Computed values

NiAl (R-3m) / DFT (PBE) / (ρλ)_c: 7.361 10⁻¹⁶ Ω m²
Be (P63/mmc) / DFT (PBEsol) / (ρλ)_c: 25.17 10⁻¹⁶ Ω m²
AgPt (P4/mmm) / DFT (PBE) / (ρλ)_c: 16.69 10⁻¹⁶ Ω m²
Na2Li (P-3m1) / DFT (PBEsol) / (ρλ)_c: 14.63 10⁻¹⁶ Ω m² / mixing enthalpy (reference states: Li and Na, both in space group Im-3m): 41.95 meV per atom
BaSr2Hg3 (P-3m1) / revPBE / (ρλ)_c: 17.16 10⁻¹⁶ Ω m²
Ba2SrHg3 (P-3m1) / DFT (PBEsol) / (ρλ)_c: 16.19 10⁻¹⁶ Ω m² / mixing energy relative to SrHg and BaHg in the Pm-3m structure: 3.442 meV per atom
LiCa (P4/mmm) / AM05 / (ρλ)_c: 11.16 10⁻¹⁶ Ω m²
AlAg (P4/mmm) / DFT (PBEsol) / (ρλ)_c: 8.318 10⁻¹⁶ Ω m² / mixing enthalpy (reference states: Al and Ag, both in space group Fm-3m): -38.00 meV per atom
TiN (I4/mmm) / DFT (PBEsol) / (ρλ)_c: 5.905 10⁻¹⁶ Ω m²
rutile IrO2 / DFT (PBE) / (ρλ)_c: 16.04 10⁻¹⁶ Ω m²
gamma-TiAl (P4/mmm) / DFT (PBEsol) / (ρλ)_c: 10.57 10⁻¹⁶ Ω m²
LiAg (P4/mmm) / LAK / (ρλ)_c: 10.42 10⁻¹⁶ Ω m²
ordered Sr0.5Ca0.5 (P4/mmm) / PBEsol+D3(BJ) / (ρλ)_c: 32.36 10⁻¹⁶ Ω m² / mixing enthalpy (reference states: Ca and Sr, both in space group Fm-3m): 15.93 meV per atom
Mg5Zn (P-62m) / DFT (PBEsol) / (ρλ)_c: 9.603 10⁻¹⁶ Ω m² / mixing enthalpy (reference states: Zn and Mg, both in space group P63/mmc): 0.297 meV per atom
MoW2C3 (R32) / DFT (PBE) / (ρλ)_c: 36.55 10⁻¹⁶ Ω m² / mixing energy relative to WC and MoC in the P-6m2 structure: -0.601 meV per atom
Ti5Co (R-3m) / DFT (PBE) / (ρλ)_c: 10.39 10⁻¹⁶ Ω m²
L10 AgAu / DFT (r2SCAN) / (ρλ)_c: 10.43 10⁻¹⁶ Ω m²
NiAg (P4/mmm) / DFT (PBEsol) / (ρλ)_c: 8.733 10⁻¹⁶ Ω m² / mixing enthalpy (reference states: Ni and Ag, both in space group Fm-3m): 276.8 meV per atom
AlCu (P4/mmm) / WC / (ρλ)_c: 6.047 10⁻¹⁶ Ω m²
RuAl (R-3m) / DFT (PBEsol) / (ρλ)_c: 5.611 10⁻¹⁶ Ω m²
hcp Zr / DFT (PBE) / (ρλ)_c: 10.60 10⁻¹⁶ Ω m²
hcp Al (P63/mmc) / DFT (PBE) / (ρλ)_c: 4.339 10⁻¹⁶ Ω m²
hexagonal close-packed Li / DFT (PBEsol) / (ρλ)_c: 9.406 10⁻¹⁶ Ω m²
hcp Zn (P63/mmc) / DFT (PBE) / (ρλ)_c: 8.598 10⁻¹⁶ Ω m²
L10 AgPd / DFT (PBE) / (ρλ)_c: 11.77 10⁻¹⁶ Ω m²
CuZn (R-3m) / DFT (PBEsol) / (ρλ)_c: 7.084 10⁻¹⁶ Ω m²